ZrPtS2Se2 (C2/m); PBE+D3(BJ); Zr-site bond length averaged over the 6 nearest neighbours: 2.596 Å